At the PBEsol ΔSCF on r2SCAN+rVV10 geometries level, an N atom (bonded to 2 C, and to Hf of the surface) of intact adsorbed pyridine on amine-functionalized monoclinic HfO₂(001) bearing 3.8 bridging NH₂ and 3.8 bridging OH groups per square nanometer (0.95 nm⁻² coverage) (remark: its lab check passed, but had no case like this; the surface is metastable, as it has a lower form) shows a binding energy E_b of the nitrogen 1s level with respect to the vacuum level of the surface without adsorbates (calibrated to one measured line) of 404.49 eV.
At the r2SCAN ΔSCF on r2SCAN+rVV10 geometries level, a surface N atom (bonded to H and Si, and to O of the adsorbate; donating an H bond to O; 1.3 Å below the adsorbate-free surface's top heavy atom) beside adsorbed atomic O on β-Si3N4(0001) with 6.0 OH and 6.0 NH per nm² (coverage 0.67 per nm²) (remark: its lab check passed, but had no case like this; the surface is metastable, as it has a lower form; a bond of the surface opens) shows a binding energy E_b of the nitrogen 1s level with respect to the vacuum level of the surface without adsorbates (calibrated to one measured line) of 405.37 eV, a N 1s BE shift from the substrate signal of 2.54 eV, an initial-state part of BE(N 1s) − BE(substrate N 1s) of 1.99 eV and a final-state contribution to the N 1s core-level shift relative to the substrate peak of 0.55 eV.